Computed values

crystal & system & method & remark & result \\
\hline
La2Hf2O7 with an amorphous structure & reaction Hf-O + NH3 → Hf-NH2 + H-O of one molecule with one Hf-O bond, TS, representative 2.02 Å bond, attacked Hf with 6 O neighbours, leaving O with 2 Hf + 1 La neighbours at 104° and 138° to the bond & r²SCAN+rVV10 & a learned potential made the glass; other bonds change too; the attacked bond doesn't fully break & imaginary vibrational frequency with the remaining glass atoms frozen 931 1/cm; Hf(attacked)–O(leaving) distance 2.13 Å; r(Hf_attacked–N_molecule) 2.31 Å; distance d(N–H) between the molecule's N and the H being transferred 1.42 Å; r(leaving O···transferred H) 1.16 Å \\
P-doped amorphous SiO2 (PSG) with eight Si atoms for every P atom (simulation cell Si32P4O74) & reaction P-O + CH3OH → P-OCH3 + H-O of one molecule with one P-O bond, transition-state structure at a typical bond of length 1.56 Å, where the P under attack has 4 O neighbors and the departing O has 1 P and 1 Si, at 124° to the bond & r²SCAN+rVV10 & the glass is a bond-switching model; the highest of 2 saddles; the H passes by way of another atom; a higher saddle may lie on the way & imaginary vibrational frequency with the remaining glass atoms frozen 1205 1/cm; P(attacked)–O(leaving) distance 1.57 Å; r(P_attacked–O_molecule) 1.97 Å; distance d(O–H) between the molecule's O and the H being transferred 1.17 Å; r(leaving O···transferred H) 2.71 Å \\
Al3O3N with an amorphous structure & reaction Al-N + H2 → Al-H + H-N of one molecule with one Al-N bond, at one 1.93 Å bond picked for a low product, with the attacked Al bonded to 2 O and 2 N, and the leaving N to 4 Al at angles of 100°, 107° and 107° to the bond, at the transition state & r²SCAN+rVV10 & a learned potential made the glass; other bonds change too & imaginary vibrational frequency with the remaining glass atoms frozen 700 1/cm; Al(attacked)–N(leaving) distance 2.70 Å; Al–H distance (attacked atom to the molecule's attacking atom) 1.81 Å; distance between the attacking H of the molecule and the transferred H 0.89 Å; r(leaving N···transferred H) 1.47 Å \\
Si40O40N18C10H14 model of amorphous SiOCN with 11 at.% hydrogen & reaction Si-O + H2S → Si-SH + H-O of one molecule with one Si-O bond, at the saddle point for breaking one 1.63 Å bond between the attacked Si (bonded to 4 O) and the leaving O (bonded to 2 Si, bond angle 144°), selected for its low transition state & r²SCAN+rVV10 & the glass is a bond-switching model & imaginary vibrational frequency with the remaining glass atoms frozen 536 1/cm; Si(attacked)–O(leaving) distance 1.82 Å; r(Si_attacked–S_molecule) 2.54 Å; distance d(S–H) between the molecule's S and the H being transferred 1.74 Å; r(leaving O···transferred H) 1.15 Å \\
Al2SiO5 with an amorphous structure & reaction Si-O + H2 → Si-H + H-O of one molecule with one Si-O bond, TS structure for a 1.61 Å scissile bond chosen as representative, where the attacked silicon has 4 O ligands and the leaving oxygen binds 2 Si at 144° to the bond & r²SCAN+rVV10 & a learned potential made the glass; other bonds change too & imaginary vibrational frequency with the remaining glass atoms frozen 1054 1/cm; Si(attacked)–O(leaving) distance 1.80 Å; Si–H distance (attacked atom to the molecule's attacking atom) 1.62 Å; distance between the attacking H of the molecule and the transferred H 1.11 Å; r(leaving O···transferred H) 1.14 Å \\
GeO2 with an amorphous structure & reaction Ge-O + CH3OH → Ge-OCH3 + H-O of one molecule with one Ge-O bond, at the saddle point for breaking one 1.77 Å bond between the attacked Ge (bonded to 4 O) and the leaving O (bonded to 2 Ge, bond angle 124°), selected for its low transition state & r²SCAN+rVV10 & a learned potential made the glass & imaginary vibrational frequency with the remaining glass atoms frozen 620 1/cm; Ge(attacked)–O(leaving) distance 2.13 Å; r(Ge_attacked–O_molecule) 1.88 Å; distance d(O–H) between the molecule's O and the H being transferred 1.19 Å; r(leaving O···transferred H) 1.23 Å \\
Y2O3 with an amorphous structure & reaction Y-O + NH3 → Y-NH2 + H-O of one molecule with one Y-O bond, at the first-order saddle point, one 2.16 Å Y–O bond taken as typical, attacked Y bonded to 6 O, leaving O to 4 Y angled at 87°, 100°, 105° from the bond & r²SCAN+rVV10 & a learned potential made the glass; other bonds change too; the attacked bond doesn't fully break & imaginary vibrational frequency with the remaining glass atoms frozen 151 1/cm; Y(attacked)–O(leaving) distance 2.69 Å; r(Y_attacked–N_molecule) 2.46 Å; distance d(N–H) between the molecule's N and the H being transferred 1.19 Å; r(leaving O···transferred H) 1.30 Å \\
CaMgSi2O6 with an amorphous structure & reaction Ca-O + H2 → Ca-H + H-O of one molecule with one Ca-O bond, at one 2.36 Å bond picked as typical, with the attacked Ca bonded to 6 O, and the leaving O to 1 Si, 1 Mg and 1 Ca at angles of 104° and 129° to the bond, at the transition state & r²SCAN+rVV10 & a learned potential made the glass; the attacked bond doesn't fully break & imaginary vibrational frequency with the remaining glass atoms frozen 90 1/cm; Ca(attacked)–O(leaving) distance 2.60 Å; Ca–H distance (attacked atom to the molecule's attacking atom) 2.23 Å; distance between the attacking H of the molecule and the transferred H 2.01 Å; r(leaving O···transferred H) 1.01 Å \\
amorphous organosilicate dielectric (SiCOH) averaging 0.33 methyl groups per silicon atom (simulated as Si30C10O55H30) & reaction Si-CH3 + CH3OH → Si-OCH3 + CH4 of one molecule with one Si-CH3 bond, in the activated complex, from one site chosen for its low-lying saddle point, scissile bond 1.83 Å, target Si with a first shell of 3 O and 1 C, leaving C with 3 H and 1 Si at 108°, 112° and 113° to the scissile bond & r²SCAN+rVV10 & the glass is a bond-switching model & imaginary vibrational frequency with the remaining glass atoms frozen 1151 1/cm; Si(attacked)–C(leaving) distance 2.15 Å; r(Si_attacked–O_molecule) 1.77 Å; distance d(O–H) between the molecule's O and the H being transferred 1.13 Å; r(leaving C···transferred H) 1.46 Å \\
amorphous Si28B6P4O75 (BPSG, 3 B : 2 P : 14 Si) & reaction P-O + H2S → P-SH + H-O of one molecule with one P-O bond, at one 1.57 Å bond picked for a low transition state and for a low product, with the attacked P bonded to 4 O, and the leaving O to 1 P and 1 Si at an angle of 151° to the bond, at the transition state & r²SCAN+rVV10 & the glass is a bond-switching model; other bonds change too; the highest of 2 saddles; a higher saddle may lie on the way & imaginary vibrational frequency with the remaining glass atoms frozen 116 1/cm; P(attacked)–O(leaving) distance 2.20 Å; r(P_attacked–S_molecule) 2.09 Å; distance d(S–H) between the molecule's S and the H being transferred 3.68 Å; r(leaving O···transferred H) 1.58 Å \\
GeS2 with an amorphous structure & reaction S-S + H2 → S-H + H-S of one molecule with one S-S bond, at one 2.05 Å bond picked for a low transition state and as typical, with the attacked S bonded to 1 S and 1 Ge, and the leaving S to 1 S and 1 Ge at an angle of 100° to the bond, at the transition state & r²SCAN+rVV10 & a learned potential made the glass; other bonds change too & imaginary vibrational frequency with the remaining glass atoms frozen 390 1/cm; d(S_attacked–S_leaving) 3.40 Å; S–H distance (attacked atom to the molecule's attacking atom) 2.01 Å; distance between the attacking H of the molecule and the transferred H 0.86 Å; r(leaving S···transferred H) 1.83 Å \\